{"formula": "calcium metavanadate", "sg": "#12", "xc": "GGA-PBEsol", "lowest optical phonon at the zone centre (negative if imaginary) [cm⁻¹]": 87.18, "mean electronic relative permittivity": 3.839, "long-wavelength refractive index (mean over directions)": 1.959}
{"formula": "InLaSe2", "sg": "#160", "xc": "rVV10", "lowest optical phonon at the zone centre (negative if imaginary) [cm⁻¹]": 43.69}
{"formula": "Ti4GePN2", "sg": "#187", "xc": "PET-OMat-S (machine-learned potential)", "lowest optical phonon at the zone centre (negative if imaginary) [cm⁻¹]": 116.3}
{"formula": "Bi2O2ClI", "sg": "#99", "xc": "GGA-PBEsol", "lowest optical phonon at the zone centre (negative if imaginary) [cm⁻¹]": 57.40, "mean electronic relative permittivity": 7.053, "mean lattice thermal conductivity at 300 K [W/(m K)]": 2.425, "lattice thermal conductivity across the c axis at 300 K [W/(m K)]": 3.465, "lattice thermal conductivity along the c axis at 300 K [W/(m K)]": 0.345, "mean lattice thermal conductivity at 300 K with a single isotope of each element [W/(m K)]": 2.429}
{"formula": "YLiS2", "sg": "#141", "xc": "r²SCAN", "lowest optical phonon at the zone centre (negative if imaginary) [cm⁻¹]": 108.3, "mean electronic relative permittivity": 5.439, "long-wavelength refractive index (mean over directions)": 2.332, "birefringence (extraordinary less ordinary index)": -0.046}
{"formula": "NbSi2C3", "sg": "#156", "xc": "PET-OMat-S (machine-learned potential)", "lowest optical phonon at the zone centre (negative if imaginary) [cm⁻¹]": 125.2}
{"formula": "GaTlSSe", "sg": "#186", "xc": "vdW-DF3-opt2", "lowest optical phonon at the zone centre (negative if imaginary) [cm⁻¹]": 14.77}
{"formula": "Cu2RuW", "sg": "#119", "xc": "r²SCAN", "lowest optical phonon at the zone centre (negative if imaginary) [cm⁻¹]": 140.6}
{"formula": "Cd3PbSeTe3", "sg": "#25", "xc": "GGA-PBEsol", "lowest optical phonon at the zone centre (negative if imaginary) [cm⁻¹]": 19.62, "mean electronic relative permittivity": 8.567, "long-wavelength refractive index (mean over directions)": 2.927}
{"formula": "YZr2Al", "sg": "P4/mmm", "xc": "HSE12", "lowest optical phonon at the zone centre (negative if imaginary) [cm⁻¹]": 107.3}
{"formula": "ZnMgLa2N", "sg": "#123", "case": "at p = 1.5 GPa", "xc": "HSE", "lowest optical phonon at the zone centre (negative if imaginary) [cm⁻¹]": -72.87}
{"formula": "Al4BAs3Sb2", "sg": "#8", "case": "lattice parameters set to Ga4BAs3Sb2 values", "xc": "GGA-PBEsol", "lowest optical phonon at the zone centre (negative if imaginary) [cm⁻¹]": 59.87}
{"formula": "MgSnZn3O5", "sg": "Imm2", "xc": "SevenNet-l3i5 (machine-learned potential)", "lowest optical phonon at the zone centre (negative if imaginary) [cm⁻¹]": -39.38}
{"formula": "Al5P2As2Sb", "sg": "#44", "xc": "GGA-PBEsol", "lowest optical phonon at the zone centre (negative if imaginary) [cm⁻¹]": 57.67}
{"formula": "Sc4Y", "sg": "#139", "xc": "GGA-PBEsol", "lowest optical phonon at the zone centre (negative if imaginary) [cm⁻¹]": 79.24}
{"formula": "Ru4V3Sc", "sg": "#123", "xc": "GGA-PBEsol", "lowest optical phonon at the zone centre (negative if imaginary) [cm⁻¹]": 123.8}
{"formula": "IGZO", "sg": "#160", "case": "uniaxial strain ε = +1% along [0001]", "xc": "r²SCAN", "lowest optical phonon at the zone centre (negative if imaginary) [cm⁻¹]": 89.63, "mean lattice thermal conductivity at 300 K [W/(m K)]": 22.30, "lattice thermal conductivity across the c axis at 300 K [W/(m K)]": 24.93, "lattice thermal conductivity along the c axis at 300 K [W/(m K)]": 17.03, "mean lattice thermal conductivity at 300 K with a single isotope of each element [W/(m K)]": 22.77}
{"formula": "Sn4TiS4Se6", "sg": "P3m1", "xc": "PET-OMAD-S+D3(BJ) (machine-learned potential)", "lowest optical phonon at the zone centre (negative if imaginary) [cm⁻¹]": 18.47}
{"formula": "Nb2TiBaO8", "sg": "#164", "case": "uniaxial strain ε = +1.5% along [11-20]", "xc": "GGA-PBEsol", "lowest optical phonon at the zone centre (negative if imaginary) [cm⁻¹]": -42.43, "mean electronic relative permittivity": 4.222, "long-wavelength refractive index (mean over directions)": 2.055}
{"formula": "VTi2ZrGe2", "sg": "#99", "xc": "PET-OMat-S (machine-learned potential)", "lowest optical phonon at the zone centre (negative if imaginary) [cm⁻¹]": 106.9}
{"formula": "KCo2P2", "sg": "I4/mmm", "xc": "GGA-PBEsol", "lowest optical phonon at the zone centre (negative if imaginary) [cm⁻¹]": 117.1}
{"formula": "AlIn3Sb2As2", "sg": "#5", "case": "at p = 1.5 GPa", "xc": "SevenNet-l3i5 (machine-learned potential)", "lowest optical phonon at the zone centre (negative if imaginary) [cm⁻¹]": 44.69}
{"formula": "IST", "sg": "#71", "xc": "PET-OMAD-S (machine-learned potential)", "lowest optical phonon at the zone centre (negative if imaginary) [cm⁻¹]": 38.99}
{"formula": "ScRhBr6", "sg": "#5", "xc": "r2SCAN+D3(BJ)", "lowest optical phonon at the zone centre (negative if imaginary) [cm⁻¹]": 63.66}